Computed values

AlN(10-10), with one OH on each top Al and one H on each top N, after adsorbing 6.5 HF per nm², 0.93 nm² cell by r2SCAN+rVV10 (remark: a rebuilt layer, which a real surface needn't reach; the starting surface has a lower form) => number of back bonds broken in the simulation cell 16
aqueous-phase Si–O bond scission in the SiO2 model cluster Si(OH)F2-OSiH3 by H2O with the assistance of ethylenediamine (EDA), microsolvated by 3 extra waters, 1 mol/L etchant, associative route by PBE0-D3(BJ)/SMD//B3LYP-D4 (remark: this method missed its lab check) => Gibbs free energy barrier at 25 °C (largest rise from the reactants or any preceding minimum, including off-path minima) 41.5 kJ/mol, log10 of the pseudo-first-order Eyring rate constant per bond in s⁻¹ at 25 °C and 1 mol/L etchant 5.5
the reaction Al(C2H5)3Cl* → Al(C2H5)3* + Cl* on Al-terminated Al3Ta(110) by rev-vdW-DF2 (remark: the barrier may be too low, as DFT didn't follow the whole path) => dTS(Al-Cl), breaking bond 3.37 Å, ν‡ (magnitude of the imaginary frequency, fixed slab) 32 cm-1, transition-state net Bader charge of the adsorbate -0.94 e, ZPE(TS) − ZPE(reactant state) -0.01 eV
loss of one H atom from adsorbed (CH3)2NNH2 to the Mo(110) surface, leaving CH3N(CH2)NH2* and H* by harmonic transition-state theory on rev-vdW-DF2 (remark: this method missed its lab check on barriers) => log10(kf/s⁻¹) at 200 °C 8.8, log10(kf/s⁻¹) at 300 °C 9.4, log10(kf/s⁻¹) at 400 °C 9.9, 300 °C reverse rate constant per site at unit coverages, log10(k/s⁻¹) 1.5, log10 of the fraction of gas-phase collisions with the surface that lead to reaction at 300 °C 0.0
InGaZnO4 with an amorphous structure, In atom (bonded to 6 O; 3.96 Å from the defect) at an O vacancy holding one H (charge -1; as H on metal; the missing O was bonded to 1 In and 3 Ga; nearest metals Ga at 2.0 Å, Ga at 2.2 Å, Ga at 2.5 Å, In at 2.5 Å and In at 2.9 Å) by HSE06 on r2SCAN geometries (remark: such values missed their lab check, which had only other elements; a learned potential made the glass; metals trap two of the electrons, and in HSE06 such forms are almost never as stable as charge +1) => ¹¹⁵In nuclear quadrupole coupling constant (C_Q) 189 MHz
gas-phase reaction [GaH2Br]2 → 2 GaH2Br by a collision-limit estimate on ωB97M(2)//PBE0-D3(BJ) (remark: not checked against measurements) => log10 of an upper bound on the high-pressure rate constant in s⁻¹ at 200 °C 6.8, log10 of an upper bound on the high-pressure rate constant in s⁻¹ at 300 °C 8.7, log10 of an upper bound on the high-pressure rate constant in s⁻¹ at 400 °C 10.1
cubic In2O3 (Ia-3) doped with 1.9×10²¹ cm⁻³ Lu (6.25% of the In sites), dopants: neutral and periodic, site neighbors: 6 O, lattice: undoped r2SCAN, site symmetry: 2, SOC: off by LAK on r2SCAN geometries (remark: not checked against measurements; another form is close in energy, and other methods may prefer it) => Ev(doped) − Ev(undoped) for the lowest sublevel of the split edge -0.088 eV, spectral weight w of the lowest-lying state split from the VB edge 11 %, valence band edge shift due to doping (second split component from the bottom) -0.010 eV, SW of the 2nd-lowest VBM sublevel 82 %
amorphous Al2O3 with 7.2 OH per nm², bis(ethylbenzene)molybdenum adsorbed on a full inhibitor layer of (dimethylamino)trimethylsilane (bound by SiMe3(NMe2) + H* → SiC3H9* + C2H7N; 2.7 per nm²), less one molecule per cell,, 1.11 nm² cell by transition-state theory on rev-vdW-DF2//r2SCAN+rVV10 (remark: not checked against measurements; crowded by its periodic images; one patch of a glass that a learned potential made; the slab has a lower form; with estimated vibrations) => activation energy for molecular desorption from the Arrhenius equation at 250 °C 0.72 eV, log10 of the rate constant for non-dissociative desorption in s⁻¹ at 150 °C 9.9, log10 of the rate constant for non-dissociative desorption in s⁻¹ at 250 °C 11.6, log10 of the rate constant for non-dissociative desorption in s⁻¹ at 350 °C 12.6
rutile germanium dioxide (space group P42/mnm, No. 136), point defect N_{O}, charge +2, spin 1/2, about C1 symmetry, nucleus: O with 3 Ge at 1.89 to 1.92 Å, 2.34 Å from the atom with the most spin by r2SCAN on HSE06 geometries (remark: this charge is never the stable one) => ¹⁷O quadrupole coupling constant 7.12 MHz, ∫(ρ↑ − ρ↓) dV over the atom's Voronoi cell 0.089 electrons
dissociative attachment of a free electron to CoClBr (gas phase, products CoCl⁻ and Br) by CCSD(T)//ωB97X-D3(BJ) (remark: not checked against measurements) => Eth (thermochemical, 0 K) 2.26 eV
a-SiO2 surface with OH coverage of 4.1 nm⁻², etch step (*O)SiF3 + PF5(g) → *OPF4 + SiF4(g) (PF5 breaking the last Si-O back bond; once the site has reacted with 2 HF), at the Si atom initially coordinated to three F at 1.56, 1.57 and 1.57 Å and one O at 1.60 Å, breaking the 1.60 Å bond, 1.45 nm² supercell by RPBE//r2SCAN+rVV10 (remark: not checked against measurements; one patch of a glass that a learned potential made; one site of one small amorphous model; the surface is metastable, as it has a lower form) => E_ads of the reactant (negative if bound) 0.39 eV, overall reaction energy (isolated reactants to isolated products) 0.08 eV, ΔE_rxn (separated reactants → separated products, best site found) -0.13 eV, energy change on forming the adsorbed products from the separated reactants 0.66 eV
oxygen vacancy near the a-La2O3/a-SiO2 interface, 2.4 Å into the amorphous La2O3 from interface 1, total charge +1, reaction: H in the O vacancy → the vacancy + H on a nearby anion by HISS (remark: one path at one site in one model; may include a change elsewhere in the stack; not checked against measurements) => forward activation energy 2.71 eV, reverse reaction barrier 1.03 eV, reaction energy 1.68 eV
reaction Al(C2H5)3* → Al(C2H5)2* + C2H5* on Al-terminated θ-CuAl2(001) precovered with 1.1 dmap per nm², 1.83 nm² cell, dmap: 1-dimethylamino-2-propoxide by optB88-vdW//rev-vdW-DF2 (remark: the same calculation in rev-vdW-DF2 missed its lab check on clean surfaces' barriers; it may split as it lands; the saddle has no imaginary mode on a rigid slab; the saddle is mainly another motion than the bond's breaking) => activation barrier relative to the adsorbed reactant 0.31 eV
Ga2O3 with an amorphous structure, O atom (neighbours Ga at 1.85 Å (which has 4 O), Ga at 1.94 Å (4 O), Ga at 1.99 Å (5 O)), quenched, defect-free, sample ID 3, 1 eV broadening applied, energy calibrant: measured ZnO peak by r2SCAN with a full core hole (remark: such values missed their lab check; a learned potential made the glass) => oxygen K-edge photoabsorption onset (defined by σ reaching 0.25 Mb) 532.96 eV, center of mass of the O K-edge XAS spectrum between 528 and 548 eV 538.69 eV, X-ray absorption peak energy Ep (O K edge, 1st of 2 peaks) 534.9 eV, hν at the 2nd of 2 O K-edge absorption maxima 537.5 eV
α-aluminum fluoride, point defect C_{i} by r2SCAN with HSE06 band edges (remark: a lower state may be missing; the host's gap may be too narrow) => ε(0/1+) − Ev 4.43 eV, Ec − ε(0/1+) 6.08 eV, ε(1-/0) − Ev 7.31 eV, Ec − ε(1-/0) 3.21 eV, ε(2-/1-) − Ev 10.16 eV, Ec − ε(2-/1-) 0.35 eV
polar Pca2₁ phase of ZrO2 with 6.25 cat.% Ge, (001) film, εxx = εyy = -1%, single SQS cell (Zr30Ge2O64) by HSE06 on r2SCAN+rVV10 geometries (remark: not checked against measurements) => calculated bandgap (counting any defect levels) 5.41 eV